Simulation summary

formula & space group & system & method & remark & result \\
\hline
Ga-III & I4/mmm & - & PET-OMat-S (machine-learned potential) & - & C11 46.11 GPa; C12 56.38 GPa; C13 41.38 GPa; C33 58.05 GPa; C44 -6.06 GPa \\
Cd₂ZnS₃ & I-4m2 & +3% [100] uniaxial strain & PBEsol & - & cell volume per atom 23.0 Å³/atom \\
MgMnO₂ & C2/m & - & PBE & - & theoretical density 4.480 g/cm3; mean distance to the closest neighbouring atom 2.143 Å; a-axis lattice constant 5.266 Å; b 3.081 Å; lattice parameter c 5.379 Å; angle β between the conventional lattice vectors a and c 109.1 deg \\
W₄S₅Se₃ & Pm & Pm-ordered, unlike-pair fraction 18% & LDA & doubtful: it includes the strain energy of another functional's geometry & enthalpy of formation -0.85 eV per atom \\
CaAu5 & F-43m & - & PBE & - & enthalpy of formation -0.42 eV per atom \\
Sc₂AlN₃ & P-3m1 & -1.6% [0001] uniaxial strain & PBEsol & - & strain energy per atom 3.785 meV/atom; axial stress under uniaxial loading (tensile positive) -7.177 GPa \\
HfVN2 & P4/mmm & - & PBE & not the ground state & enthalpy of formation -1.32 eV per atom \\
ScZnInO₄ & R3m & - & r2SCAN & - & calculated Eg^dir 2.192 eV \\